Simulation summary

interstitial Ag in amorphous HfSiO4, charge +2, mean over cells' lowest sites; r2SCAN (remark: this method missed its lab check; a learned potential made the glass); nearest-neighbor distance of Ag 2.15 angstrom